DFT results

r2SCAN+U+rVV10 predicts that orthorhombic CuMgO2 (2 0 1) (Cmme) has a surface energy σ of 1.16 J m⁻².

DFT (r2SCAN) predicts that the (110) surface plane of Ni<sub>2</sub>BaP<sub>4</sub> (Immm) (spin polarisation off) has a surface energy σ of 0.88 J m⁻².

DFT (r2SCAN) gives the (010) surface plane of TiHf<sub>2</sub>O<sub>3</sub>N<sub>2</sub> (Cmc2<sub>1</sub>) a surface energy σ of 1.08 J m⁻².

DFT (r2SCAN) predicts that the (001) surface plane of PtNi<sub>2</sub>Hf (P4/mmm) (spin polarisation off) has a surface energy σ of 2.44 J m⁻².

DFT (r2SCAN) gives the (121) surface plane of Sr<sub>3</sub>SiO (Pnma) a surface energy σ of 0.70 J m⁻².

r2SCAN+rVV10 gives the (001) surface of KSnCl3 (Pna21) (remark: perhaps lowered by a distortion) a surface energy σ of 0.27 J m⁻².

DFT (r2SCAN) gives the (10-14) surface plane of Al<sub>5</sub>Co<sub>3</sub>O<sub>12</sub> (R3) (spin polarisation off) a surface energy σ of 1.89 J m⁻².

DFT (r2SCAN) predicts that the (100) surface plane of SnPb<sub>19</sub>O<sub>20</sub> (P4) (remark: perhaps lowered by a distortion) has a surface energy σ of 0.53 J m⁻².

DFT (r2SCAN) gives the (120) surface plane of ordered Ni<sub>2</sub>Ge<sub>0.5</sub>Si<sub>0.5</sub> (Pmn2<sub>1</sub>) (spin polarisation off) a surface energy σ of 1.65 J m⁻².

DFT (r2SCAN) gives the (001) surface plane of ScSbO<sub>3</sub> (Pnma) a surface energy σ of 0.24 J m⁻².

r2SCAN+rVV10 predicts that the (010) surface plane of ordered NaTa<sub>0.5</sub>Nb<sub>0.5</sub>Te<sub>2</sub> (Pmmn) has a surface energy σ of 0.65 J m⁻².

DFT (r2SCAN) gives the (10-11) surface plane of Au<sub>2</sub>Pt<sub>6</sub>CaNaB<sub>2</sub> (P6/mmm) a surface energy σ of 1.39 J m⁻².

DFT (r2SCAN) predicts that the (0001) surface plane of W<sub>3</sub>TaAl<sub>3</sub>N<sub>8</sub> (P6<sub>3</sub>/mmc) has a surface energy σ of 2.51 J m⁻².

r2SCAN+rVV10 predicts that the (1-11) surface plane of Al<sub>16</sub>Zn<sub>8</sub>Li<sub>16</sub>Se<sub>39</sub> (P1) (remark: may be polar) has a surface energy σ of 0.71 J m⁻².

DFT (r2SCAN) gives the (001) surface plane of neodymium iridate (Imm2) a surface energy σ of 1.44 J m⁻².

r2SCAN+rVV10 gives the (111) surface plane of Sn<sub>2</sub>GeN<sub>4</sub> (Fd-3m) a surface energy σ of 2.01 J m⁻².